## sinoite (Si<sub>2</sub>N<sub>2</sub>O), C incorporated on the N sublattice, substituted fraction x = 1/12
DFT-PBEsol results
net spin magnetic moment per cell: 1 μB
maximum site-projected spin moment: 0.387 μB

## Li2AgPd (Fm-3m)
PW91 results
DOS within ~0.2 eV of E<sub>F</sub>: 0.223 states/eV per atom
Fermi velocity averaged over the Fermi surface: 9.369 10⁵ m/s

## BO<sub>2</sub>N (No. 25), 2D sheet, thickness 1 layer
HSE06@PBE results
calculated minimum direct band gap: 2.434 eV

## GeSi<sub>5</sub>N<sub>8</sub> (No. 6)
PET-OMat-S (machine-learned potential) results
volume: 10.9 Å³ per atom